First-principles data

formula, system, method, remark, result
low-density amorphous InGaZnO4 (4.75 g/cm³), "Ga atom (neighbours O at 1.81, 1.84 and 1.84 Å; H at 1.65 Å; nearest metal In at 2.97 Å; 1.65 Å from the defect) at an O vacancy holding one H (charge +1; as H on metal; the missing O was bonded to 1 Ga and 3 Zn; nearest metals Ga at 1.7 Å, Zn at 2.0 Å, Zn at 2.3 Å, Zn at 2.6 Å and Ga at 3.8 Å)", r²SCAN, "not checked against measurements; a learned potential made the glass; without the cell's charged background, about 0.2 eV higher per unit of positive charge; with the core hole its sign may differ", Ga 1s BE shift (initial state only) vs. mean Ga BE of the defect-free film 0.60 eV; initial-state ΔBE(Ga 1s) vs. the same atom without the defect 0.76 eV
SiH3F* → SiH3* + F* on the Si-terminated NiSi2(111) surface, -, optB88-vdW//rev-vdW-DF2, not checked against measurements, "reaction energy E_rxn, non-interacting separate adsorbates -0.82 eV"
Ge (germanium), "complex of the O interstitial and substitutional N (O_i–N_Ge), lowest-energy structure taken separately for each charge", HSE06, a charge isn't stable at this strain, "change in defect formation energy at +2% biaxial strain in the (001) plane, most favorable orientation, charge state +1, Fermi level at the VBM 286 meV"
gas-phase reaction AlH2I → AlH + HI, -, RPBE//ωB97M-V, the same calculation in ωB97M-V missed its lab check on main-group barriers; the saddle lies below the separated products, activation enthalpy at 298 K (one step) 209.3 kJ/mol
homogeneous gas reaction in which MoI4 and Al(CH3)2Cl swap ligands to yield MoClI3 and Al(CH3)2I, -, collision-limit rate theory on r²SCAN-D4//ωB97X-D3(BJ), "not checked against measurements; no saddle was found, and the real rate may be far lower", log10 of an upper limit on the rate constant (cm³ molecule⁻¹ s⁻¹) at 100 °C in the high-pressure limit -11.7; log10 of an upper limit on the rate constant (cm³ molecule⁻¹ s⁻¹) at 200 °C in the high-pressure limit -11.0; log10 of an upper limit on the rate constant (cm³ molecule⁻¹ s⁻¹) at 300 °C in the high-pressure limit -10.6; log10 of an upper limit on the rate constant (cm³ molecule⁻¹ s⁻¹) at 400 °C in the high-pressure limit -10.3
isolated Ca⁰–Zr⁰ atom pair, lowest unrestricted SCF solution located, scalar-relativistic LDA, unlike r2SCAN's, number of unpaired electrons (n_α − n_β) at r = 0.6 Å 0.00; number of unpaired electrons (n_α − n_β) at r = 0.8 Å 0.00; number of unpaired electrons (n_α − n_β) at r = 1 Å 2; number of unpaired electrons (n_α − n_β) at r = 1.8 Å 0.00; number of unpaired electrons (n_α − n_β) at r = 2 Å 0.00
"cleavage of the Si–C bond in Si(OH)2F-CH3, a molecular model of low-k organosilicate glass, by the F⁻ ion in water", "associative pathway, 3 additional explicit waters, etchant concentration 1 mol/L", ωB97M-V/SMD//B3LYP-D4, this method missed its lab check, "reactant-complex free energy at 25 °C, referenced to the free reactants 17.3 kJ/mol; G(TS1) − G(separated reactants) for Si–F formation at 25 °C 36.8 kJ/mol; free energy ΔG of the reaction intermediate referenced to infinitely separated reactants (adduct, 25 °C) 21.4 kJ/mol; ΔG‡ of TS2 for Si–C cleavage with 2 H transfers at 25 °C, measured from the separated reactants 172.5 kJ/mol; relative Gibbs energy of the post-reaction complex (25 °C, separated reactants as zero) -82.5 kJ/mol"
"MnP-type NiSi(010) surface with an annealed, randomly deposited F coverage of 7.9 nm⁻²", "mean of 2 realizations, slab cross-section 114 Å²", r²SCAN, not checked against measurements, k∥-conserving fraction of electron reflection 0.51; probability of electron reflection into another band 0.53
hydrogenated amorphous carbon (a-C:H) with 36% H (modelled as C96H54), "one H2O molecule, at one cell's lowest site, centred 2.38 Å from the nearest atom of the undisturbed glass, closest contact H to H 2.19 Å", PBE0-D3(BJ) on r²SCAN+rVV10 geometries, "not checked against measurements; the glass is a bond-switching model; for the intact gas, which may also react with the glass", "gas insertion energy E_ins (w.r.t. the free gas, negative for binding) -0.47 eV"
regular homopolar Si-Si bond near the Si4O5N2/Si(001) interface, "0.1 Å into the amorphous Si4O5N2 from interface 2, total charge 0, reaction: among the atoms of Si-Si + H2O, a step that breaks Si-Si and O-H and forms Si-H, Si-O and Si-H", r²SCAN+rVV10, one path at one site in one model; not checked against measurements, "initial-state energy on the reaction path, measured from the bare neutral site and isolated H2O -0.12 eV; formation energy of the final state from the neutral site and gas-phase H2O 1.26 eV"
CH3NHCCH2 adsorbed on Co/Si-terminated CoSi(100), -, r²SCAN+rVV10//rev-vdW-DF2, the same calculation in rev-vdW-DF2 missed its lab check; the slab's lower magnetic state isn't used, formation energy w.r.t. CH4(g) + NH3(g) + H2(g) 2.82 eV
Ni3Sn-type MoRh3, geometry optimized at the r²SCAN level, LAK, -, Sharvin conductance per unit area through the (0001) plane 0.867 ×10¹⁵ S/m²; Sharvin conductance per unit area through the (10-10) plane 0.748 ×10¹⁵ S/m²; Sharvin conductance per unit area through the (11-20) plane 0.752 ×10¹⁵ S/m²; Sharvin conductance per unit area through the (10-11) plane 0.885 ×10¹⁵ S/m²